LiCrSiO4 (Imma)
functional: DFT (r2SCAN)
magnetic moment: 0.00 Bohr magnetons per atom

Mn2FeO4 (C2/c)
functional: DFT (r2SCAN)
magnetic moment: 0.00 Bohr magnetons per atom
measured: Mn2FeO4 (spinel): saturation moment per atom = 0.221 μB

Mg3V2O5 (P21/m)
functional: DFT (r2SCAN)
magnetic moment: 0.00 Bohr magnetons per atom

CsAgAu2S2 (C2/m)
functional: DFT (r2SCAN)
magnetic moment: 0.00 Bohr magnetons per atom

BeV2O6 (C2/c)
functional: DFT (r2SCAN)
magnetic moment: 0.00 Bohr magnetons per atom

LaNiBi2 (P4/nmm)
functional: DFT (r2SCAN)
magnetic moment: 0.00 Bohr magnetons per atom

MnCuAsS (Cmcm)
functional: DFT (r2SCAN)
magnetic moment: 0.00 Bohr magnetons per atom

Mn6WO12 (R-3)
functional: r2SCAN+U
magnetic moment: 1.26 Bohr magnetons per atom